Computed values

r2SCAN+SOC gives the Au-Ag-Bi compound Au₂Ag₆Bi (Immm) a calculated bandgap of 0.00 eV.